Simulation summary

interstitial Li in amorphous Ru80P20, relaxed from the largest voids, mean over sites / PBEsol on r2SCAN geometries (remark: the same calculation in r2SCAN missed its lab check; a learned potential made the glass; single hops understate the barrier to diffusion) / barrier of the easiest single hop: 1.35 eV
interstitial Bi in amorphous TaB2, relaxed from the largest voids, mean over sites / RPBE on r2SCAN geometries (remark: the same calculation in r2SCAN missed its lab check; a learned potential made the glass; other atoms move most in some hops; single hops understate the barrier to diffusion) / barrier of the easiest single hop: 3.81 eV / solution energy at the easiest hop's saddle (against bulk Bi): 8.71 eV
interstitial Y in amorphous Ru50Ti50, relaxed from the largest voids, mean over sites / PBEsol on r2SCAN geometries (remark: the same calculation in r2SCAN missed its lab check; a learned potential made the glass; the glass settled further at some sites; single hops understate the barrier to diffusion) / barrier of the easiest single hop: 1.67 eV
interstitial P in amorphous W50Si20N30, relaxed from the largest voids, mean over sites / RPBE on r2SCAN geometries (remark: the same calculation in r2SCAN missed its lab check; a learned potential made the glass; single hops understate the barrier to diffusion) / barrier of the easiest single hop: 1.33 eV / solution energy at the easiest hop's saddle (against bulk P): 1.53 eV
interstitial Ta in amorphous Ru46W28N26, relaxed from the largest voids, mean over sites / RPBE on r2SCAN geometries (remark: the same calculation in r2SCAN missed its lab check; a learned potential made the glass; some hops end in hardly any well; the glass settled further at some sites; single hops understate the barrier to diffusion) / barrier of the easiest single hop: 1.26 eV / solution energy at the easiest hop's saddle (against bulk Ta): 0.60 eV
interstitial Nb in amorphous Ti42Si8N50, relaxed from the largest voids, mean over sites / PBEsol on r2SCAN geometries (remark: the same calculation in r2SCAN missed its lab check; a learned potential made the glass; some hops end in hardly any well; single hops understate the barrier to diffusion) / barrier of the easiest single hop: 1.30 eV / solution energy at the easiest hop's saddle (against bulk Nb): 0.53 eV
an extra Au atom in amorphous Pd80Si20, relaxed from the largest voids, mean over sites / r2SCAN meta-GGA (remark: this method missed its lab check; a learned potential made the glass; other atoms move most in some hops; single hops understate the barrier to diffusion) / barrier of the easiest single hop: 0.75 eV
interstitial Pd in amorphous TaB2, relaxed from the largest voids, mean over sites / PBEsol on r2SCAN geometries (remark: the same calculation in r2SCAN missed its lab check; a learned potential made the glass; other atoms move most in some hops; the glass settled further at some sites; single hops understate the barrier to diffusion) / barrier of the easiest single hop: 2.03 eV / solution energy at the easiest hop's saddle (against bulk Pd): 2.45 eV
interstitial Au in amorphous Ru50Zr50, relaxed from the largest voids, mean over sites / RPBE on r2SCAN geometries (remark: the same calculation in r2SCAN missed its lab check; a learned potential made the glass; single hops understate the barrier to diffusion) / barrier of the easiest single hop: 0.92 eV
interstitial B in amorphous Ti47N33O20, relaxed from the largest voids, mean over sites / PBEsol on r2SCAN geometries (remark: the same calculation in r2SCAN missed its lab check; a learned potential made the glass; some hops don't start from their lowest state; single hops understate the barrier to diffusion) / barrier of the easiest single hop: 1.03 eV / solution energy at the easiest hop's saddle (against bulk B): 1.70 eV
interstitial Zr in amorphous W2C, relaxed from the largest voids, mean over sites / PBEsol on r2SCAN geometries (remark: the same calculation in r2SCAN missed its lab check; a learned potential made the glass; a lower path may be missing; other atoms move most in some hops; single hops understate the barrier to diffusion) / barrier of the easiest single hop: 3.14 eV
an extra Ta atom in amorphous Ti38B25N37, relaxed from the largest voids, mean over sites / PBEsol on r2SCAN geometries (remark: the same calculation in r2SCAN missed its lab check; a learned potential made the glass; the glass settled further at some sites; single hops understate the barrier to diffusion) / barrier of the easiest single hop: 2.57 eV / solution energy at the easiest hop's saddle (against bulk Ta): 1.81 eV
interstitial Sn in amorphous MoN, relaxed from the largest voids, mean over sites / RPBE on r2SCAN geometries (remark: the same calculation in r2SCAN missed its lab check; a learned potential made the glass; other atoms move most in some hops; some hops don't start from their lowest state; single hops understate the barrier to diffusion) / barrier of the easiest single hop: 1.59 eV / solution energy at the easiest hop's saddle (against bulk Sn): 3.35 eV
interstitial In in amorphous Cu50Zr50, relaxed from the largest voids, mean over sites / r2SCAN meta-GGA (remark: this method missed its lab check; a learned potential made the glass; some hops don't start from their lowest state; some hops end in hardly any well; single hops understate the barrier to diffusion) / barrier of the easiest single hop: 0.85 eV
interstitial Zn in amorphous Ru80P20, relaxed from the largest voids, mean over sites / PBEsol on r2SCAN geometries (remark: the same calculation in r2SCAN missed its lab check; a learned potential made the glass; some hops end in hardly any well; single hops understate the barrier to diffusion) / barrier of the easiest single hop: 1.37 eV
interstitial V in amorphous Cu50Zr50, relaxed from the largest voids, mean over sites / PBEsol on r2SCAN geometries (remark: the same calculation in r2SCAN missed its lab check; a learned potential made the glass; single hops understate the barrier to diffusion) / barrier of the easiest single hop: 0.65 eV